1. Y3Rh2Au3 (P-62m): r2SCAN meta-GGA lattice parameter a 7.200 Å, c 3.682 Å, mass per unit volume 10.68 g cm⁻³, avg. NN distance rNN 2.848 Å, shortest nearest-neighbor distance 2.839 Å
2. ScZrRuCo (F-43m, cubic), Ni substitutional on Co, sublattice concentration 1/8: r2SCAN meta-GGA lattice parameter a 6.408 Å, average nearest-neighbor distance at the 8-coordinate dopant site 2.788 Å, change in cell volume per atom 1.720 %
3. Mn3Fe2Pd2Ni3 (P4mm, tetragonal): GGA-PBEsol lattice parameter a 2.696 Å, c 16.99 Å
4. Sc10Sn3Sb3 (P31m), In substituting for Sb, 1 in 9: r2SCAN meta-GGA lattice parameter a 8.423 Å, c 6.034 Å, average nearest-neighbor distance at the 11-coordinate dopant site 3.121 Å, change in cell volume per atom 0.284 %
5. SrAs (P-6m2), Pb substituting for As, 12.5% Pb: r2SCAN meta-GGA lattice parameter a 4.902 Å, c 6.193 Å, mean shortest interatomic distance from the doping site 2.941 Å, change in cell volume per atom 3.657 %
6. Ca5Ir3O12 (P-62m, hexagonal), Ga substitutional on Ca (6-fold site), sublattice concentration 1/10: r2SCAN meta-GGA lattice parameter a 9.312 Å, c 3.180 Å, average nearest-neighbor distance at the 6-coordinate dopant site 2.171 Å, change in cell volume per atom -1.724 %
7. SrTaNO2 (I4cm, tetragonal), Ba substitutional on Sr, sublattice concentration 1/8: r2SCAN meta-GGA lattice parameter a 5.606 Å, c 8.495 Å, average nearest-neighbor distance at the 8-coordinate dopant site 2.803 Å, change in cell volume per atom 1.339 %
8. FeSi2 (P4/mmm), Ta substituting for Fe, 1 in 8: GGA-PBEsol lattice parameter a 2.745 Å, c 5.127 Å, average nearest-neighbor distance at the 8-coordinate dopant site 2.498 Å, change in cell volume per atom 5.615 %